Simulation summary

orthorhombic MgSiN2 (space group Pna21), O substituting for N (site 1 of 2), 1 in 16 | MACE-MPA-0 (machine-learned potential) | ΔE_sub -2.13 eV